Co2Be3Si (No. 5) by DFT (r2SCAN) → net spin moment 0.00 Bohr magnetons per atom
GdZrAs (I4/mmm) by DFT (r2SCAN) → net spin moment 0.00 Bohr magnetons per atom
CsLuMnSe3 (No. 63) by r2SCAN+rVV10 → net spin moment 0.00 Bohr magnetons per atom
DyB3O6 (No. 14) by r2SCAN+rVV10 (remark: 4f moments left out) → net spin moment 0.00 Bohr magnetons per atom
Cs2NaBi (Cmcm) by DFT (PBE) → net spin moment 0.00 Bohr magnetons per atom
LiMn3O4 (No. 12) by r2SCAN+U → net spin moment 0.06 Bohr magnetons per atom
Pb6Sn3S10 (No. 119) by DFT (r2SCAN) → net spin moment 0.00 Bohr magnetons per atom
double perovskite NaLa2RuO6 by DFT (r2SCAN) → net spin moment 0.00 Bohr magnetons per atom
MoNi6Al (No. 225) by DFT (r2SCAN) → net spin moment 0.11 Bohr magnetons per atom
wurtzite LiBr (P63mc) by DFT (r2SCAN) → net spin moment 0.00 Bohr magnetons per atom
HgHfO3 (No. 167) by r2SCAN+rVV10 → net spin moment 0.00 Bohr magnetons per atom
TlAl3Te6 (No. 6) by DFT (r2SCAN) → net spin moment 0.00 Bohr magnetons per atom
LiGaSn (F-43m) by DFT (PBE) → net spin moment 0.00 Bohr magnetons per atom
KAlH2 (No. 63) by hybrid DFT (HSE06) → net spin moment 0.00 Bohr magnetons per atom
LuTe3 (No. 63) by rev-vdW-DF2 → net spin moment 0.00 Bohr magnetons per atom
FeVMoO7 (No. 9) by DFT (PBE) → net spin moment 0.00 Bohr magnetons per atom
Pd3I4Cl2 (No. 98) by DFT (PBE) → net spin moment 0.00 Bohr magnetons per atom
SrMg2Si2O7 (Cmcm) by hybrid DFT (HSE06) → net spin moment 0.00 Bohr magnetons per atom
LiMgN2 (No. 194) by DFT (r2SCAN) → net spin moment 0.00 Bohr magnetons per atom
Cu3AsS4 (Pmn21) by HSEsol → net spin moment 0.00 Bohr magnetons per atom
SrSeO4 (No. 63) by DFT (r2SCAN) → net spin moment 0.00 Bohr magnetons per atom
OsP4 (C2/c) by DFT (r2SCAN) → net spin moment 0.00 Bohr magnetons per atom
NbI3 (No. 193) by r2SCAN+rVV10 → net spin moment 0.41 Bohr magnetons per atom
Ba5Ta4S15 (P63/mmc) by HSEsol → net spin moment 0.00 Bohr magnetons per atom
MgMnS2 (P-6m2) by r2SCAN+rVV10 → net spin moment 0.00 Bohr magnetons per atom
RbWO3 (No. 221) by DFT (r2SCAN) → net spin moment 0.00 Bohr magnetons per atom
LaP3O9·3H2O (No. 174) by r2SCAN+rVV10 → net spin moment 0.00 Bohr magnetons per atom
MgCl2 (No. 225) by vdW-DF-cx → net spin moment 0.00 Bohr magnetons per atom
Fe2CoNi (P4/mmm) by DFT (r2SCAN) → net spin moment 2.15 Bohr magnetons per atom
BiAu3S3 (R3c) by r2SCAN+rVV10 → net spin moment 0.00 Bohr magnetons per atom
SiCCl3F3 (C2/m) by r2SCAN+rVV10 → net spin moment 0.00 Bohr magnetons per atom
PbCl2 (P3) by r2SCAN+rVV10 → net spin moment 0.00 Bohr magnetons per atom